cubic RhSrRbF₆ (F4̄3m, no. 216) was studied in WC, where its conduction-band effective mass equals 1.89 m_0.